- Pd3PtSe3Te5 (P1): OFR2 electronic DOS in a window of about ±0.4 eV centered on the Fermi energy 0.439 states/eV per atom
- Ru2TaTi (Cmmm), V_Ta^{0} defect (next to 8 Ru, 4 Ta and 2 Ti), supercell size: 24 atoms: r2SCAN+SOC electronic DOS in a window of about ±0.4 eV centered on the Fermi energy 0.395 states/eV per atom
- PdTa (P4/nmm), (100) facet, thickness t = 6.6 Å: MS1 work function φ 3.96 eV
- BeHgS2 (R3m): DFT (r2SCAN) hole conductivity effective mass (directional harmonic mean) 0.409 m0
- InSrZn2 (R3m), (11-20) facet, thickness t = 4.4 Å: DFT (r2SCAN) surface energy per unit area 0.75 J m⁻²
- yuanjiangite (AuSn), As_Au defect, 1-in-16 replacement: DFT (PBEsol) energy of substitution 0.89 eV
- Mo4S5Se2Te (Pm), sheet, 2 layers: rVV10 theoretical min. direct gap 0.971 eV
- Sc3IrO (Cmcm), neutral Sc vacancy (15-fold site), 30-atom cell, from the pure elements: DFT (r2SCAN) E_f 2.49 eV
- Ni2Sn (P63/mmc), (10-10) facet, thickness t = 11.0 Å: HISS electronic DOS in a window of about ±0.2 eV centered on the Fermi energy 0.460 states/eV per atom
- Ru2Ni3Al5 (Cmmm), (100) surface, 4.1 Å film: hybrid DFT (HSE06) work function φ 4.72 eV
- Al2CaCu2 (I4/mmm), (100) facet, thickness t = 8.3 Å: DFT (r2SCAN) (remark: doubtful) electronic DOS in a window of about ±0.2 eV centered on the Fermi energy 0.484 states/eV per atom
- Ru6Sc5Zr (Immm), (001) facet, thickness t = 20.2 Å: hybrid DFT (HSE06) (remark: doubtful: it includes the strain energy of another functional's geometry) surface energy per unit area 2.06 J m⁻²
- Ir7Ga (Fm-3m), neutral C interstitial, 32-atom cell, Ga-rich: hybrid DFT (HSE06) (remark: doubtful: it includes the strain energy of another functional's geometry) E_f 2.18 eV
- In3Ga2P5 (Imm2): DFT (r2SCAN) unit-cell edge length a 4.037 Å, unit-cell parameter b 20.20 Å, c 5.745 Å
- Bi2CdSn (I-42d): PET-MAD-S 1.6 (machine-learned potential) ΔH_f 0.04 eV atom⁻¹
- ordered SrMg0.5Zn0.5 (R3m): WC electronic DOS in a window of about ±0.2 eV centered on the Fermi energy 0.966 states/eV per atom, average band velocity magnitude at E_F 3.732 10⁵ m/s
- Ba6CaMg (I4/mmm), (100) facet, thickness t = 15.9 Å: DFT (r2SCAN) surface energy per unit area 0.33 J m⁻²
- PdPt14W (P4/mmm), V_Pt^{0} defect (site 1 of 5), 32-atom cell, μ_i = μ_i(pure element): DFT (r2SCAN) E_f 0.74 eV
- In4SnTe5 (I4/mmm), (001) surface, 15.5 Å film: DFT (r2SCAN) mean distance to the closest neighbouring atom 3.092 Å, slab thickness between the outermost nuclei 12.99 Å, minimum atomic pair distance r_min 3.020 Å
- NpPt (Cmcm), (010) surface, 10.3 Å film: DFT (PBEsol) magnetic moment per atom 2.03 μB per atom
- KZrO3 (C2/m): hybrid DFT (HSE06) bulk modulus K 108 GPa
- La2RuIrP2O2 (P-4m2), neutral P-on-Ir antisite, 32-atom cell: DFT (r2SCAN) electronic DOS in a window of about ±0.4 eV centered on the Fermi energy 0.179 states/eV per atom
- Au7Ba2Bi (P-4m2), Cd_Bi defect, 1-in-4 replacement: r2SCAN+rVV10 electronic DOS in a window of about ±0.4 eV centered on the Fermi energy 0.319 states/eV per atom
- Al6Co2NiRh3 (Immm): HISS electronic DOS in a window of about ±0.4 eV centered on the Fermi energy 0.283 states/eV per atom